Calculated properties

Task: estimate the r²SCAN result for an O atom (of a hydroxyl; neighbours In at 2.15 Å (which has 6 O), In at 2.17 Å (6 O), Zn at 2.25 Å (5 O); H at 0.970 Å; 0.97 Å from the defect) at interstitial H (charge -1; as a hydroxyl; nearest metals In at 2.6 Å, In at 2.6 Å, Ga at 2.7 Å, Zn at 2.8 Å and In at 3.1 Å) in amorphous In-Ga-Zn oxide (In:Ga:Zn = 3:1:2) (remark: not checked against measurements; a learned potential made the glass; it may ionize in a larger cell; metals trap two of the electrons, and in HSE06 such forms are almost never as stable as charge +1; without the cell's charged background, about 0.2 eV higher per unit of positive charge; with the core hole its sign may differ).
Answer: initial-state chemical shift of the O 1s binding energy from its mean in the defect-free film 0.77 eV and initial-state O 1s core-level shift (CLS) from the same atom's binding energy in the pristine structure 0.67 eV

Task: estimate the CCSD(T)//ωB97X-D3(BJ) result for the dipolar dissociation (DD) channel e⁻ + ZnH(CF₃) → H⁻ + [Zn(CF₃)]⁺ + e⁻ (gas phase) (remark: not checked against measurements).
Answer: minimum energy thermochemically required for the reaction at 0 K 10.90 eV

Task: estimate the optB88-vdW//rev-vdW-DF2 result for Mo adatoms on Mo(321) (slab area 1.11 × 10⁻¹⁴ cm² per cell) (remark: not checked against measurements; lies above a mixture of thinner and denser layers in rev-vdW-DF2).
Answer: mean formation energy per adsorbate at 3.6 per nm², against Mo(s) 0.10 eV, mean formation energy per adsorbate at 7.2 per nm², against Mo(s) 0.04 eV, mean formation energy per adsorbate at 9.0 per nm², against Mo(s) 0.04 eV and mean formation energy per adsorbate at 12.6 per nm², against Mo(s) 0.02 eV

Task: estimate the PBEsol ΔSCF on r2SCAN+rVV10 geometries result for a surface Hf atom (bonded to 5 O, and to Cl of the adsorbate; 0.8 Å below the adsorbate-free surface's top heavy atom; Hf-O 1.93 to 2.33 Å, Hf-adsorbate Cl 2.77 Å; one of 2 alike) beside reacted BCl3 (split into BCl2 (on Hf and O) and Cl (on Hf)) on clean m-HfO₂(001) (coverage = 0.95/nm2) (remark: its lab check passed, but had no case like this; the surface is metastable, as it has a lower form; its calibration, in a metal, may not carry over; other products may be lower; less sure for a transition metal in a compound).
Answer: E_B(Hf 4f7/2) (adsorbate-free surface E_vac = 0, calibrated to one experimental line) 22.04 eV

Task: estimate the r²SCAN result for an O vacancy with added NH near the interface of amorphous Al2O3 on bixbyite In2O3(001) (0.1 Å into the amorphous Al2O3 from interface 1) (remark: one site in one model; this method missed its lab check).
Answer: d(N-H), q = 0 1.012 Å, nitrogen–hydrogen harmonic stretching wavenumber, charge state 0 3540 1/cm, anharmonically corrected N-H stretching frequency, q = 0 3396 1/cm, harmonic N-D bond-stretching wavenumber, charge state q = 0 2586 1/cm and anharmonic N-deuterium stretching vibrational frequency in the 0 charge state 2509 1/cm

Q: What does a collision-limit estimate on r2SCAN-D4//PBE0-D3(BJ) give for the gas-phase reaction CoH(CO)4 → Co(CO)4 + H (remark: not checked against measurements)?
A: The log10 k_∞ (s⁻¹), upper bound, 200 °C is -12.1, the log10 k_∞ (s⁻¹), upper bound, 300 °C is -7.0 and the log10 k_∞ (s⁻¹), upper bound, 400 °C is -3.4.

Task: estimate the transition-state theory on ωB97M-V//r2SCAN+rVV10 result for the reaction O-H* + HfCl4 → O-HfCl3* + HCl at a full inhibitor layer of butyltrihydroxysilane (bound by Si(nBu)(OH)3 + H* → SiC4H11O2* + H2O; 2.8 per nm²) on amorphous SiO₂ film surface with an areal OH density of 4.1/nm² (cell footprint 1.45 nm², gas pressure set to 10 Pa) (remark: not checked against measurements; one patch of a glass that a learned potential made; the slab has a lower form; with estimated vibrations).
Answer: log10 of the rate constant from the adsorbed state in s⁻¹ at 250 °C -0.7

Q: What does LC-ωPBE-D3(BJ)/SMD//B3LYP-D4 with no outer waters give for the aqueous conversion of [CrF3(H2O)]⁻ (square planar, quintet) to [CrF3(H2O)2]⁻ (square pyramidal, quintet) (mass-balanced with liquid-phase water) (remark: not checked against measurements)?
A: The standard free energy change ΔG° at 25 °C is 8.8 kJ/mol.

Q: What does r2SCAN on r2SCAN+rVV10 geometries give for a C atom (in CH3; bonded to 3 H, and to Si of the surface) of reacted ZnMe2 (split into CH3Zn (on Co) and CH3 (on Si)) on CoSi₂(111) (bare, Si-Co-Si termination) (coverage = 0.91/nm2) (remark: other products may be lower)?
A: The initial-state Bader charge of C (no core hole) is -0.75 e, the Bader charge of C with the core hole (hole charge included) is -1.37 e and the extra electrons in the adsorbate's Bader volumes with the core hole relative to the ground state (overestimate of charge transfer) is 0.43.

Task: estimate the CCSD(T)//ωB97X-D3(BJ) result for the gas-phase dissociative ionization e⁻ + NbO(OMe)2 → NbO(OMe)⁺ + OCH3 + 2 e⁻ (remark: not checked against measurements; some of this molecule's thresholds have a large triples correction).
Answer: minimum energy thermochemically required for the reaction at 0 K 11.91 eV

Task: estimate the HISS result for V_O+NH near the interface of amorphous Al₂O₃ on amorphous InGaZnO₄ (d_int = 0.6 Å (in a-Al₂O₃, from interface #1)) (remark: one site in one model; the passivant doesn't stay bonded at the defect; the same calculation in HSE06 missed its lab check).
Answer: Fermi level above the amorphous InGaZnO₄ VBM at which charge states +2 and +1 have equal formation energy 1.50 eV and Fermi level above the amorphous InGaZnO₄ VBM at which charge states +1 and 0 have equal formation energy 1.72 eV

Q: What does transition-state theory on optB88-vdW//r2SCAN+rVV10 give for the reaction [C2H3O2]* + Mo(cht)(CO)3 → [C2H3O2]Mo(cht)(CO)2* + CO (Mo(cht)(CO)3 = tricarbonyl(cycloheptatriene)molybdenum) at a full inhibitor layer of acetic acid (bound by AcOH → C2H3O2* + ½ H2; 7.4 per nm²) on bare W(110) (1.48 nm² cell, gas at 10 Pa) (remark: not checked against measurements; an unconfirmed saddle; with estimated vibrations)?
A: The log10(r_net / s⁻¹) per site at 150 °C, competing reactions neglected is -14.7, the log10(r_net / s⁻¹) per site at 250 °C, competing reactions neglected is -12.8 and the log10(r_net / s⁻¹) per site at 350 °C, competing reactions neglected is -11.4.